{"formula": "orthorhombic K3ErSi3O8(OH)2", "sg": "Pnma", "case": "K vacancy, 8d site (0.14, 0.02, 0.41), growth conditions most favorable to the defect", "xc": "r2SCAN with HSE06 band edges", "remark": "further charges may be stable", "midgap formation energy [eV]": 0.01}
{"formula": "cubic diamond (carbon)", "case": "N substitutional, at the chemical potential limit most favorable to the defect", "xc": "r2SCAN with HSE06 band edges", "midgap formation energy [eV]": 3.98}
{"formula": "hexagonal CaIn2P2", "sg": "P63/mmc", "case": "Se replacing P, at the chemical potential limit most favorable to the defect", "xc": "r2SCAN with HSE06 band edges", "midgap formation energy [eV]": 1.30}
{"formula": "4H-silicon carbide", "sg": "P63mc", "case": "interstitial Mo, at the chemical potential limit most favorable to the defect", "xc": "r2SCAN with HSE06 band edges", "midgap formation energy [eV]": 8.71}